## Al4Mn5Ta [P4/mmm, #123]
DFT-r2SCAN results
remark: doubtful
bulk modulus: 96 GPa

## Sr3GeN3 [R-3]
GLLB-SC results
hole conductivity effective mass (directional harmonic mean): 1.103 m0

## La2N2Ni [I4/mmm, #139], neutral point defect Ni_N, 25-site supercell
DFT-HSE06 results
DOS within ~0.4 eV of EF: 0.127 states/eV per atom

## GeO4Ti [Pmmm, #47]
DFT-PBEsol results
volume: 10.0 A^3/atom